Q: What does B3LYP-D4/C-PCM with 12 explicit outer waters give for [Sn(HSO4)(SO4)(OH)(H2O)3] dissolved in water (octahedral, singlet, ligand bound by 2 sulfuryl O, protonated at sulfuryl O; ligand, in any protonation state: sulfate)?
A: The mean d(Sn–Osulfuryl) is 2.098 Å, the d_avg(Sn–OH) is 1.998 Å, the mean Sn–O(water) bond distance is 2.100 Å, the count of donated hydrogen bonds to outer-sphere water is 5 and the number of hydrogen bonds accepted from outer-sphere water molecules is 6.